an extra Zn atom in amorphous SiO2, charge +1, Fermi level at mid-gap, mean over cells' lowest sites by r2SCAN+rVV10 on r2SCAN geometries (remark: not checked against measurements; a learned potential made the glass) -> heat of solution relative to bulk Zn 2.03 eV, E$_{sol}$ (ref. free Zn atom) 0.34 eV
SiO$_{2}$ (amorphous, densified), one CH4 molecule, most stable location in one simulation box, center-to-nearest-atom distance in undisturbed glass: 2.97 Å, shortest contact: H···O 2.52 Å by r2SCAN on r2SCAN+rVV10 geometries (remark: not checked against measurements; the glass is a bond-switching model) -> solution energy (relative to the free gas, negative if bound) 0.09 eV
organosilicate glass (SiCOH) with two methyl groups to three Si (modelled as Si27C18O45H54), one N2 molecule, at one cell's lowest site, centred 2.82 Å from the nearest atom of the undisturbed glass, closest contact N to H 2.68 Å by r2SCAN+rVV10 (remark: not checked against measurements; the glass is a bond-switching model) -> solution energy (relative to the free gas, negative if bound) -0.26 eV, zero-point energy correction to the solution energy 0.02 eV
Ir [Fm$\bar{3}$m, No. 225], S–vacancy complex, vacancy creation plus S insertion beside 8 Ir, H$_{2}$S dissociating to supply S and give off H$_{2}$ by r2SCAN (remark: not checked against measurements) -> dissolution energy neglecting zero-point vibrations 2.71 eV, ZPE-corrected solution energy 2.62 eV
MoSi2 [I4/mmm], interstitial Na by optB86b-vdW on r2SCAN geometries (remark: not checked against measurements; may not be converged with the cell's size; it pushes an atom of Si off its site) -> heat of solution of Na from bulk sodium 7.14 eV
hydrogenated amorphous silicon carbide (SiC:H) with 42% H (modelled as Si40C44H60), one NO molecule, at one cell's lowest site, centred 2.18 Å from the nearest atom of the undisturbed glass, closest contact O to H 1.96 Å by r2SCAN on r2SCAN+rVV10 geometries (remark: not checked against measurements; the glass is a bond-switching model; the search can miss sites where the gas takes an electron or reacts) -> solution energy (relative to the free gas, negative if bound) 0.25 eV
Al$_{3}$Sc [Pm$\bar{3}$m, No. 221], rhodium at the aluminum position by optB86b-vdW on r2SCAN geometries (remark: not checked against measurements) -> solution energy of Rh relative to bulk Rh and bulk Al -1.21 eV
Ti$_{5}$Si$_{3}$ [P6$_{3}$/mcm, No. 193], aluminum at the silicon position by optB86b-vdW on r2SCAN geometries (remark: not checked against measurements) -> solution energy of Al relative to bulk Al and bulk Si 1.38 eV
single Cu interstitial in amorphous SiOₓ, x = 1.75, charge q = -1, E$_{F}$ − E$_{VBM}$ = E$_{g}$/2, mean of the per-cell minimum-energy sites by r2SCAN (remark: not checked against measurements; the glass is a bond-switching model) -> heat of solution relative to bulk Cu 3.77 eV, E$_{sol}$ (ref. free Cu atom) -0.13 eV
sp²-bonded a-BN with one extra Ga atom, charge q = +1, E$_{F}$ − E$_{VBM}$ = E$_{g}$/2, mean of the per-cell minimum-energy sites by DD-PBE0 on r2SCAN geometries (remark: not checked against measurements; the glass is a bond-switching model; the glass settled further in some cells) -> E$_{sol}$ (ref. free Ga atom) -3.12 eV
Nb [Im-3m], Co on Nb's site by RPBE on r2SCAN geometries (remark: not checked against measurements) -> heat of solution of Co from bulk cobalt -0.03 eV
Ta2N [P-31m], O trapped at a vacancy of N, the lowest of the inequivalent N sites, O next to 6 Ta, including the vacancy's formation, O taken from H2O with release of H2, removed N referred to the pure element by PBEsol on rescaled r2SCAN geometries (remark: not checked against measurements) -> dissolution energy neglecting zero-point vibrations 2.47 eV, solution energy E$_{sol}$ with r²SCAN ZPE 2.25 eV